crystal  space group  system  functional  result
rhombohedral Hg1 P2 Ru1  #160  at 6 gigapascals  DFT-r2SCAN  a 3.773 Å; unit-cell parameter c 19.08 Å; density ρ 7.701 g/cm3; average nearest-neighbor distance 2.260 Å; shortest center-to-vertex distance in the Hg coordination polyhedron 2.457 Å; distance from Hg to its farthest first-shell neighbor 2.519 Å
trigonal Mo1 N2 Nb1  #164  -  PET-OMAD-S (machine-learned potential)  lowest Γ-point phonon frequency excluding acoustic modes (imaginary reported as negative) 176.1 1/cm